Computed values

Q: What does DFT-r2SCAN give for a (001) thin film of Au$_{2}$Ba$_{3}$Ge$_{4}$ (film thickness ~9 Å, plane indexed on the ordered lattice, Ca replacing the outermost Ba atoms)?
A: The near-Fermi-level density of states (DOS, window half-width ≈ 0.2 eV) is 0.639 states/eV per atom.

Task: estimate the HISS result for the (110) surface of Sc8Hf2Zr (P-1) (8.6 Å film).
Answer: near-Fermi-level density of states (DOS, window half-width ≈ 0.2 eV) 1.036 states/eV per atom

Task: estimate the DFT-PBEsol result for the (100) face of Mg$_{3}$Rh$_{2}$Zn$_{4}$ (#12) (d$_{slab}$ = 4.2 Å).
Answer: near-Fermi-level density of states (DOS, window half-width ≈ 0.2 eV) 0.542 states/eV per atom

Q: What does BEEF-vdW give for the (101) face of CoTi$_{2}$ (#139) (d$_{slab}$ = 11.3 Å)?
A: The near-Fermi-level density of states (DOS, window half-width ≈ 0.2 eV) is 1.014 states/eV per atom, the spin polarization ratio near the Fermi energy is 0.84 % and the maximum spin magnetic moment on a single atom is 0.365 Bohr magnetons.

Task: estimate the DFT-r2SCAN result for FeGaRhZr (#216).
Answer: near-Fermi-level density of states (DOS, window half-width ≈ 0.2 eV) 0.102 states/eV per atom

Task: estimate the DFT-PBEsol result for a (110) thin film of gadolinium chromate(V) (ca. 10 Å thick, outermost oxygen exchanged for sulfur).
Answer: near-Fermi-level density of states (DOS, window half-width ≈ 0.2 eV) 0.572 states/eV per atom, spin polarization ratio near the Fermi energy 98.50 % and maximum spin magnetic moment on a single atom 6.887 Bohr magnetons

Task: estimate the WC result for the (001) face of NiTa (#129) (d$_{slab}$ = 5.8 Å).
Answer: near-Fermi-level density of states (DOS, window half-width ≈ 0.2 eV) 1.712 states/eV per atom

Task: estimate the DFT-HSE06 result for the (11$\bar{2}$0) face of AgCu$_{2}$ (#151) (d$_{slab}$ = 8.4 Å).
Answer: near-Fermi-level density of states (DOS, window half-width ≈ 0.2 eV) 0.207 states/eV per atom

Task: estimate the DFT-PBEsol result for the (001) face of Co$_{6}$ScTi$_{5}$ (#71) (d$_{slab}$ = 18.9 Å).
Answer: near-Fermi-level density of states (DOS, window half-width ≈ 0.2 eV) 0.906 states/eV per atom and maximum spin magnetic moment on a single atom 0.733 Bohr magnetons

Q: What does DFT-r2SCAN give for the (110) face of L10 CdPd (d$_{slab}$ = 8.5 Å)?
A: The near-Fermi-level density of states (DOS, window half-width ≈ 0.2 eV) is 0.427 states/eV per atom.

Q: What does mBEEF give for the (110) face of AsIn$_{2}$P (#123) (d$_{slab}$ = 13.9 Å)?
A: The near-Fermi-level density of states (DOS, window half-width ≈ 0.2 eV) is 0.616 states/eV per atom.

Q: What does optB88-vdW give for a 2D slab of S$_{8}$Se$_{2}$TaW$_{4}$ (#8) (2-layer slab)?
A: The near-Fermi-level density of states (DOS, window half-width ≈ 0.2 eV) is 0.246 states/eV per atom.